Computed values

Task: estimate the PBEsol result for CdZnSSe (space group P3m1) (-1% isotropic strain within the (0001) plane).
Answer: E_strained − E_unstrained 1.508 meV atom⁻¹ and half-trace of the in-plane stress tensor (compression negative) -1.025 GPa

Q: What does r²SCAN+rVV10 give for InGaZnO4 (space group R3m) (-1.6% isotropic strain within the (0001) plane)?
A: The E_strained − E_unstrained is 5.726 meV atom⁻¹ and the half-trace of the in-plane stress tensor (compression negative) is -5.129 GPa.

Q: What does GFN1-xTB (tight binding) give for AgCuHgI4 (space group P222) (+2% (001) biaxial strain, out-of-plane dimension fixed)?
A: The E_strained − E_unstrained is 3.771 meV atom⁻¹ and the half-trace of the in-plane stress tensor (compression negative) is 0.798 GPa.

Q: What does MACE-MPA-0 (machine-learned potential) give for Ta2MoCo9 (space group R3m) (-1.6% isotropic strain within the (0001) plane)?
A: The E_strained − E_unstrained is 9.404 meV atom⁻¹ and the half-trace of the in-plane stress tensor (compression negative) is -8.077 GPa.

Q: What does r2SCAN give for Ru4GeSi3 (space group R3) (ε_[0001] = +0.75%, uniaxial)?
A: The E_strained − E_unstrained is 0.769 meV atom⁻¹ and the applied uniaxial stress (σ > 0 for tension) is 2.499 GPa.

Task: estimate the MACE-MPA-0 (machine-learned potential) result for Li2PtOsO6 (space group R-3) (-3% isotropic strain within the (0001) plane).
Answer: E_strained − E_unstrained 12.18 meV atom⁻¹ and half-trace of the in-plane stress tensor (compression negative) -6.463 GPa

Q: What does r2SCAN give for In3GaAs2Sb2 (space group Cm) (+2.4% isotropic strain within the (010) plane)?
A: The E_strained − E_unstrained is 11.24 meV atom⁻¹ and the half-trace of the in-plane stress tensor (compression negative) is 2.435 GPa.

Task: estimate the PBE result for Li2TaNbO6 (space group R-3) (+3% isotropic strain within the (0001) plane).
Answer: E_strained − E_unstrained 13.31 meV atom⁻¹ and half-trace of the in-plane stress tensor (compression negative) 6.564 GPa

Task: estimate the r²SCAN+D4 result for MgCd2SeTe2 (space group Cm) (+3% [010] uniaxial strain, lateral dimensions fixed).
Answer: E_strained − E_unstrained 5.850 meV atom⁻¹ and applied uniaxial stress (σ > 0 for tension) 1.937 GPa

Task: estimate the GFN1-xTB (tight binding) result for InGa5Sc2N8 (space group P-42m) (ε_[001] = +2%, uniaxial).
Answer: E_strained − E_unstrained 1.327 meV atom⁻¹ and applied uniaxial stress (σ > 0 for tension) 1.809 GPa

Q: What does r2SCAN give for HgZnSSe (space group R3m) (+3% isotropic strain within the (0001) plane)?
A: The E_strained − E_unstrained is 13.87 meV atom⁻¹ and the half-trace of the in-plane stress tensor (compression negative) is 2.978 GPa.

Q: What does PET-OMat-S (machine-learned potential) give for In2GaAlN4 (space group Pm) (+2% [010] uniaxial strain, lateral dimensions fixed)?
A: The E_strained − E_unstrained is 4.108 meV atom⁻¹ and the applied uniaxial stress (σ > 0 for tension) is 4.725 GPa.

Q: What does PBE give for Sc2InAlN4 (space group P2/m) (+0.75% uniaxial strain along [001])?
A: The E_strained − E_unstrained is 0.620 meV atom⁻¹ and the applied uniaxial stress (σ > 0 for tension) is 2.491 GPa.

Task: estimate the LDA result for Cd2ZnS2Se (space group I-4m2) (+1% (001) biaxial strain, out-of-plane dimension fixed).
Answer: E_strained − E_unstrained 2.075 meV atom⁻¹ and half-trace of the in-plane stress tensor (compression negative) 1.395 GPa

Q: What does PBE give for Al4PAs3 (space group Amm2) (+0.75% isotropic strain within the (001) plane)?
A: The E_strained − E_unstrained is 0.842 meV atom⁻¹ and the half-trace of the in-plane stress tensor (compression negative) is 0.811 GPa.

Task: estimate the GFN1-xTB (tight binding) result for In4NP3 (space group R3m) (-3% uniaxial strain along [1-100]).
Answer: E_strained − E_unstrained 4.901 meV atom⁻¹ and applied uniaxial stress (σ > 0 for tension) -2.050 GPa